Relaxed structures from a DFT study of the Al vacancy at the As core of the 30° Shockley partial in AlAs (F-43m)

They can include metastable forms and reference structures, such as a clean host or a free molecule. Learned potentials proposed many of the starting structures, and made any amorphous part.

The defect in the dipole's cell (Al287As288, charge -3), relaxed in r2SCAN:
575
Lattice="21.4726 -19.6914 0.9582 20.3661 19.6914 -0.876 0 0 16.0645" pbc="T T T"
As 12.51 9.414 -0.374
Al 14.844 10.227 -0.252
Al 28.769 10.257 -0.315
As 17.217 6.143 -0.205
As 24.187 6.134 -0.176
Al 19.538 6.953 -0.173
Al 26.499 6.955 -0.232
As 19.513 9.409 -0.187
As 26.467 9.407 -0.235
Al 21.833 10.227 -0.182
As 14.876 12.693 -0.227
Al 17.211 13.511 -0.152
Al 24.15 13.51 -0.175
Al 17.273 3.686 -0.138
Al 24.254 3.679 -0.12
As 21.834 12.678 -0.146
As 24.17 15.946 -0.101
As 17.277 15.97 -0.063
Al 15.235 0.419 0.022
Al 22.061 0.401 0.027
Al 19.618 16.807 -0.039
As 13.01 -0.448 0.091
Al 26.904 -2.862 0.224
Al 12.983 -2.903 0.26
As 29.339 -6.955 0.385
As 31.689 -3.597 0.371
Al 10.735 -6.279 0.455
Al 31.668 -6.084 0.475
As 10.759 -3.882 0.465
As 8.397 -7.003 0.595
Al 6.089 -2.821 0.681
Al 34.047 -2.819 0.828
As 6.255 -0.45 0.979
Al 4.037 0.363 0.951
As 41.281 -0.424 1.073
Al 38.99 0.408 1.134
As 34.209 -0.374 1.227
As 4.285 2.839 1.233
Al 6.694 3.56 1.437
As 6.669 6.081 1.404
Al 34.548 3.752 1.476
As 34.587 6.201 1.51
As 9.443 -0.472 1.64
As 32.238 3.023 1.634
Al 8.993 6.915 1.572
Al 11.341 10.263 1.611
As 11.426 2.804 1.697
As 13.706 6.137 1.712
Al 29.956 7.018 1.655
As 29.938 9.459 1.673
Al 13.721 3.666 1.786
Al 27.723 3.687 1.827
As 20.708 6.136 1.843
As 27.664 6.146 1.769
Al 16.028 6.952 1.789
Al 23.024 6.955 1.832
As 16.023 9.416 1.767
As 22.997 9.41 1.822
Al 18.349 10.232 1.82
Al 25.312 10.239 1.781
As 25.31 12.686 1.813
As 30.078 -0.428 1.918
As 18.454 2.864 1.892
As 25.42 2.86 1.893
Al 20.769 3.679 1.903
As 18.367 12.691 1.857
Al 20.694 13.518 1.873
Al 23.081 16.82 1.938
As 23.253 -0.421 2.037
Al 11.683 0.331 1.989
Al 25.558 0.404 2.003
As 20.749 15.972 1.96
As 16.298 -0.408 2.095
Al 18.595 0.409 2.052
As 18.767 -16.818 2.211
Al 21.096 -16 2.181
As 21.076 -3.693 2.178
Al 16.417 -2.865 2.201
Al 23.392 -2.877 2.183
As 21.154 -13.533 2.254
Al 16.533 -12.689 2.308
Al 23.489 -12.729 2.273
As 23.497 -10.258 2.289
As 16.532 -10.233 2.329
Al 18.848 -9.422 2.287
Al 25.827 -9.442 2.335
As 18.821 -6.964 2.265
As 25.812 -6.975 2.3
Al 21.138 -6.151 2.251
Al 14.168 -6.147 2.341
As 14.122 -3.693 2.292
As 28.095 -3.689 2.272
Al 9.524 -2.84 2.331
Al 30.419 -2.83 2.307
Al 32.212 0.67 2.302
Al 28.139 -6.15 2.369
As 30.495 -10.283 2.472
Al 11.892 -9.434 2.46
As 11.873 -6.992 2.487
As 32.838 -6.944 2.514
Al 7.243 -6.13 2.61
Al 35.183 -6.157 2.729
As 7.238 -3.706 2.659
As 35.24 -3.695 2.816
Al 37.599 -2.885 2.911
As 2.877 -0.419 2.984
Al 0.598 0.405 3.035
As 37.817 -0.429 3.117
Al 35.521 0.374 3.216
As 7.862 2.649 3.386
As 35.668 2.858 3.444
Al 33.434 7.003 3.538
Al 10.077 3.602 3.601
As 10.204 6.101 3.599
As 12.521 9.433 3.643
Al 31.144 3.828 3.674
As 31.104 6.26 3.659
Al 12.509 6.954 3.695
Al 28.779 10.269 3.693
As 14.933 2.862 3.831
As 28.888 2.862 3.824
As 17.209 6.134 3.813
As 24.193 6.138 3.837
Al 19.532 6.951 3.844
Al 26.503 6.968 3.78
As 19.516 9.41 3.829
As 26.474 9.42 3.777
Al 14.85 10.243 3.764
Al 21.838 10.236 3.833
As 14.873 12.709 3.792
Al 24.172 13.536 3.833
As 21.947 2.859 3.919
Al 17.257 3.672 3.881
Al 24.253 3.681 3.893
As 21.852 12.692 3.869
Al 17.207 13.518 3.867
As 24.235 15.983 3.914
As 26.687 -0.42 4.045
Al 22.087 0.403 4.033
Al 28.991 0.384 3.963
As 17.263 15.976 3.963
Al 19.601 16.809 3.978
As 19.792 -0.419 4.051
Al 15.042 0.41 4.062
As 22.242 -16.819 4.18
Al 17.61 -15.998 4.232
Al 24.602 -16.03 4.197
As 17.6 -3.694 4.204
As 24.573 -3.698 4.213
Al 19.905 -2.874 4.176
Al 26.895 -2.869 4.247
As 12.718 -0.417 4.155
As 17.674 -13.53 4.3
As 24.646 -13.548 4.278
Al 19.996 -12.713 4.267
Al 26.988 -12.732 4.342
As 20.005 -10.248 4.292
Al 15.375 -9.421 4.347
Al 22.33 -9.436 4.291
As 15.349 -6.969 4.331
As 22.307 -6.972 4.267
Al 24.632 -6.159 4.293
Al 17.656 -6.149 4.273
Al 12.92 -2.863 4.285
As 27 -10.252 4.354
As 13.069 -10.248 4.435
As 29.345 -6.946 4.401
As 10.605 -3.619 4.445
As 31.705 -3.586 4.382
Al 29.333 -9.43 4.455
Al 10.671 -6.098 4.466
Al 31.674 -6.078 4.488
As 8.389 -6.979 4.595
Al 6.171 -2.745 4.719
As 6.488 -0.329 4.687
Al 34.086 -2.848 4.83
Al 32.281 0.67 4.89
Al 4.2 0.369 4.973
As 41.221 -0.42 5.094
Al 38.931 0.411 5.166
As 4.311 2.862 5.236
Al 6.697 3.684 5.23
As 34.419 -0.439 5.26
As 6.665 6.161 5.413
Al 34.572 3.756 5.476
As 34.597 6.204 5.527
Al 9.004 6.937 5.561
Al 11.346 10.271 5.625
As 11.381 2.803 5.695
As 32.281 3.001 5.653
As 13.693 6.122 5.73
Al 29.951 7.026 5.683
As 29.936 9.466 5.689
Al 13.709 3.647 5.809
Al 27.714 3.691 5.816
As 27.66 6.15 5.781
Al 16.021 6.943 5.806
Al 23.025 6.952 5.845
As 16.019 9.409 5.781
As 22.994 9.406 5.837
Al 18.347 10.228 5.834
Al 25.309 10.228 5.796
As 25.297 12.675 5.831
As 18.459 2.862 5.903
As 25.412 2.861 5.905
Al 20.773 3.677 5.917
As 20.709 6.134 5.857
As 18.369 12.688 5.869
Al 20.695 13.517 5.882
Al 23.077 16.825 5.925
As 16.314 -0.418 6.038
As 30.274 -0.361 5.961
Al 18.607 0.407 6.031
Al 25.526 0.403 6.033
As 20.75 15.973 5.966
As 23.23 -0.425 6.064
As 18.752 -16.816 6.228
Al 21.083 -15.997 6.189
As 21.074 -3.695 6.199
Al 16.422 -2.873 6.197
Al 23.389 -2.879 6.202
Al 11.61 0.398 6.238
As 21.149 -13.53 6.268
Al 16.539 -12.687 6.322
Al 23.484 -12.718 6.276
As 16.535 -10.231 6.348
As 23.498 -10.248 6.303
Al 18.85 -9.423 6.304
Al 25.829 -9.433 6.35
As 18.821 -6.964 6.285
As 25.82 -6.964 6.316
Al 14.175 -6.161 6.338
Al 21.138 -6.153 6.269
As 14.128 -3.709 6.264
As 28.121 -3.667 6.285
Al 30.45 -2.793 6.32
Al 11.891 -9.437 6.437
As 11.872 -6.994 6.418
Al 28.151 -6.134 6.384
As 30.5 -10.268 6.489
As 32.838 -6.937 6.532
Al 7.237 -6.184 6.627
Al 9.521 -2.983 6.598
As 7.217 -3.751 6.694
Al 35.18 -6.153 6.755
As 35.228 -3.691 6.859
Al 37.583 -2.875 6.939
As 2.857 -0.405 6.925
Al 7.26 0.398 6.88
Al 0.578 0.417 7.011
As 9.488 -0.582 7.238
As 37.768 -0.416 7.174
Al 35.471 0.436 7.304
As 7.764 2.833 7.326
As 35.667 2.895 7.473
Al 33.429 7.009 7.549
Al 10.134 3.581 7.632
As 10.167 6.078 7.612
Al 31.123 3.763 7.664
As 31.113 6.213 7.663
Al 12.494 6.933 7.709
As 12.51 9.417 7.658
Al 28.771 10.249 7.712
As 14.96 2.86 7.842
As 28.854 2.886 7.829
As 17.216 6.141 7.827
Al 26.499 6.953 7.799
As 19.515 9.411 7.846
As 26.467 9.406 7.794
Al 14.845 10.228 7.778
Al 21.836 10.231 7.849
As 14.876 12.694 7.805
Al 29.026 0.436 7.913
As 21.944 2.856 7.937
Al 17.274 3.684 7.893
Al 24.254 3.678 7.912
As 24.187 6.133 7.855
Al 19.538 6.953 7.859
As 21.838 12.686 7.886
Al 17.211 13.512 7.879
Al 24.156 13.512 7.85
As 24.173 15.964 7.927
As 26.725 -0.411 8.031
As 17.275 15.971 7.97
Al 19.614 16.809 7.991
As 12.97 -0.457 8.125
As 19.756 -0.417 8.071
Al 15.214 0.413 8.054
Al 22.063 0.399 8.057
As 22.24 -16.81 8.187
Al 24.593 -16.002 8.176
As 17.586 -3.69 8.219
As 24.582 -3.693 8.227
Al 19.894 -2.873 8.192
Al 17.616 -15.99 8.256
As 17.677 -13.525 8.319
As 24.637 -13.53 8.288
Al 19.997 -12.711 8.283
As 20.009 -10.246 8.308
Al 22.333 -9.434 8.309
As 15.337 -6.966 8.348
As 22.313 -6.971 8.284
Al 24.636 -6.154 8.309
Al 17.648 -6.148 8.289
Al 13 -2.917 8.292
Al 26.905 -2.862 8.256
Al 26.974 -12.716 8.359
As 13.049 -10.229 8.445
As 26.995 -10.242 8.378
Al 15.365 -9.421 8.363
As 29.34 -6.947 8.42
As 31.69 -3.594 8.404
Al 29.331 -9.429 8.473
Al 10.74 -6.293 8.479
Al 31.669 -6.081 8.508
As 10.766 -3.886 8.47
As 8.399 -7.008 8.611
Al 6.112 -2.885 8.726
Al 34.046 -2.817 8.86
As 6.152 -0.423 8.902
Al 3.91 0.427 8.997
As 41.269 -0.42 9.105
Al 38.979 0.41 9.167
As 34.208 -0.372 9.257
As 4.239 2.879 9.255
Al 6.612 3.665 9.318
As 6.653 6.139 9.427
Al 34.548 3.752 9.508
As 34.587 6.202 9.541
Al 8.998 6.922 9.59
Al 11.342 10.261 9.643
As 11.432 2.816 9.701
As 32.238 3.024 9.666
As 13.702 6.136 9.742
Al 29.957 7.012 9.685
As 29.94 9.453 9.7
As 9.581 -0.611 9.774
Al 13.749 3.67 9.817
As 27.664 6.144 9.8
Al 16.03 6.95 9.822
As 16.02 9.414 9.799
Al 25.311 10.227 9.812
As 25.302 12.677 9.843
As 18.456 2.862 9.922
As 25.42 2.859 9.924
Al 20.771 3.677 9.934
Al 27.723 3.685 9.858
As 20.707 6.134 9.875
Al 23.024 6.952 9.864
As 22.994 9.407 9.854
Al 18.348 10.23 9.852
As 18.365 12.69 9.889
Al 20.692 13.514 9.905
As 30.077 -0.427 9.951
Al 25.559 0.403 10.034
As 20.742 15.971 9.992
Al 23.07 16.807 9.969
As 16.302 -0.415 10.115
As 23.254 -0.422 10.067
Al 11.772 0.395 10.065
Al 18.6 0.407 10.077
As 18.763 -16.816 10.244
Al 21.089 -15.994 10.207
As 21.077 -3.694 10.209
Al 16.43 -2.872 10.23
Al 23.393 -2.878 10.215
As 21.149 -13.529 10.287
Al 16.533 -12.69 10.339
Al 23.48 -12.72 10.299
As 23.494 -10.252 10.324
Al 18.849 -9.424 10.318
As 18.822 -6.965 10.296
As 25.81 -6.969 10.337
Al 21.139 -6.153 10.283
As 14.136 -3.707 10.318
As 28.095 -3.688 10.306
Al 30.419 -2.83 10.341
Al 32.211 0.671 10.334
As 16.533 -10.234 10.36
Al 25.822 -9.434 10.373
Al 14.178 -6.162 10.369
Al 28.139 -6.149 10.404
Al 9.56 -3.01 10.407
As 30.494 -10.281 10.506
Al 11.896 -9.448 10.485
As 11.881 -7.006 10.507
As 32.837 -6.946 10.547
Al 7.246 -6.195 10.637
As 7.251 -3.754 10.69
Al 35.181 -6.159 10.761
As 35.237 -3.697 10.848
Al 7.487 0.405 10.789
Al 37.594 -2.885 10.943
As 2.836 -0.424 11.021
As 37.808 -0.429 11.149
Al 0.553 0.413 11.074
Al 35.513 0.375 11.249
As 7.816 2.819 11.331
As 35.666 2.859 11.477
As 10.178 6.069 11.631
Al 33.435 7 11.57
Al 10.185 3.574 11.655
Al 31.144 3.828 11.707
As 31.103 6.26 11.693
Al 12.502 6.931 11.731
As 12.51 9.414 11.675
Al 28.783 10.25 11.725
As 17.21 6.133 11.845
Al 26.503 6.963 11.812
As 26.473 9.415 11.809
Al 14.842 10.231 11.797
As 14.866 12.699 11.823
As 14.942 2.857 11.865
As 28.887 2.862 11.856
Al 17.268 3.673 11.914
Al 24.254 3.68 11.925
As 24.192 6.136 11.869
Al 19.534 6.95 11.876
As 19.515 9.409 11.862
Al 21.838 10.232 11.867
As 21.849 12.689 11.901
Al 17.201 13.511 11.899
Al 24.171 13.517 11.872
As 24.221 15.973 11.947
Al 28.99 0.384 11.996
As 21.947 2.858 11.951
As 17.256 15.971 11.993
Al 19.592 16.805 12.013
As 19.796 -0.42 12.077
As 26.686 -0.42 12.078
Al 15.08 0.405 12.094
Al 22.091 0.403 12.063
As 22.227 -16.814 12.214
Al 24.573 -16.003 12.234
As 17.604 -3.696 12.237
As 24.571 -3.697 12.248
Al 19.908 -2.875 12.208
As 12.759 -0.432 12.19
Al 17.608 -15.996 12.267
As 17.672 -13.528 12.335
As 24.633 -13.534 12.314
Al 19.992 -12.712 12.302
As 20.003 -10.246 12.326
Al 22.328 -9.435 12.328
As 22.306 -6.972 12.302
Al 17.659 -6.152 12.305
Al 24.63 -6.157 12.331
Al 12.951 -2.885 12.314
Al 26.894 -2.869 12.281
Al 26.973 -12.73 12.389
As 26.997 -10.253 12.393
Al 15.376 -9.425 12.38
As 15.352 -6.974 12.365
As 29.343 -6.951 12.435
As 31.703 -3.589 12.416
As 13.069 -10.251 12.467
Al 29.332 -9.435 12.493
Al 10.692 -6.149 12.502
Al 31.673 -6.081 12.522
As 10.649 -3.675 12.501
As 8.398 -6.999 12.63
Al 6.186 -2.891 12.756
Al 34.083 -2.85 12.863
As 6.439 -0.437 12.862
Al 32.28 0.67 12.924
Al 4.106 0.387 13
As 41.201 -0.424 13.132
Al 38.915 0.412 13.2
As 34.417 -0.44 13.294
As 4.277 2.854 13.269
Al 6.641 3.634 13.373
As 6.667 6.117 13.438
Al 34.571 3.757 13.51
As 34.595 6.206 13.562
Al 9.005 6.913 13.616
As 11.397 2.787 13.748
As 32.28 3.002 13.686
Al 29.95 7.025 13.718
As 29.935 9.464 13.727
Al 11.341 10.26 13.661
Al 13.726 3.647 13.846
Al 27.713 3.691 13.849
As 13.692 6.119 13.765
As 27.659 6.149 13.814
Al 16.021 6.942 13.839
As 16.016 9.407 13.813
Al 25.309 10.224 13.83
As 18.463 2.863 13.938
As 25.411 2.861 13.939
Al 20.775 3.678 13.949
As 20.71 6.134 13.889
Al 23.026 6.95 13.878
As 22.993 9.403 13.87
Al 18.345 10.225 13.867
As 18.366 12.685 13.9
As 25.298 12.669 13.867
Al 20.693 13.513 13.918
As 30.272 -0.362 13.993
As 20.745 15.968 13.995
Al 23.074 16.814 13.977
As 16.334 -0.419 14.071
As 23.228 -0.423 14.097
Al 18.622 0.408 14.061
Al 25.524 0.404 14.066
Al 21.08 -15.995 14.235
As 21.072 -3.694 14.234
Al 16.427 -2.874 14.232
Al 23.387 -2.878 14.236
As 18.749 -16.816 14.262
As 21.146 -13.529 14.304
Al 23.479 -12.719 14.326
As 23.496 -10.25 14.34
Al 18.848 -9.421 14.339
As 18.819 -6.963 14.32
Al 21.136 -6.152 14.304
As 14.135 -3.711 14.306
As 28.12 -3.668 14.317
Al 11.649 0.369 14.268
Al 16.537 -12.686 14.358
As 16.533 -10.23 14.384
Al 25.829 -9.439 14.393
As 25.82 -6.969 14.351
Al 14.178 -6.163 14.372
Al 28.149 -6.137 14.418
Al 30.448 -2.795 14.352
As 30.495 -10.288 14.522
Al 11.893 -9.445 14.475
As 11.88 -7.005 14.466
As 32.834 -6.947 14.564
Al 9.543 -3.008 14.635
Al 7.244 -6.205 14.666
As 7.237 -3.781 14.746
Al 35.177 -6.158 14.788
As 35.225 -3.695 14.891
Al 37.581 -2.878 14.973
As 2.857 -0.42 14.965
Al 0.579 0.412 15.038
Al 7.34 0.355 15.074
As 9.574 -0.624 15.206
As 37.765 -0.419 15.212
Al 35.469 0.435 15.338
As 7.782 2.805 15.395
As 35.666 2.895 15.506
Al 33.428 7.011 15.586
Al 10.153 3.562 15.706
Al 31.122 3.765 15.698
As 10.17 6.065 15.656
As 31.112 6.215 15.699
Al 12.492 6.93 15.75
Al 29.025 0.436 15.946
As 14.963 2.865 15.881
As 28.854 2.886 15.862
As 21.944 2.857 15.971
As 19.756 -0.415 16.108
As 26.724 -0.411 16.064
As 22.245 -16.817 16.222
Al 19.891 -2.871 16.227
Al 17.615 -15.99 16.292
Al 24.604 -16.023 16.267
As 24.644 -13.547 16.324
Al 19.996 -12.711 16.322
As 20.008 -10.246 16.342
Al 22.332 -9.435 16.345
As 22.311 -6.97 16.317
Al 24.635 -6.154 16.342
Al 17.645 -6.144 16.325
As 17.583 -3.687 16.258
As 24.581 -3.693 16.26
As 17.676 -13.525 16.353
Al 26.99 -12.757 16.418
As 27.001 -10.272 16.407
Al 15.363 -9.417 16.399
As 15.333 -6.962 16.387
As 13.048 -10.227 16.486
Al 29.33 -9.439 16.508
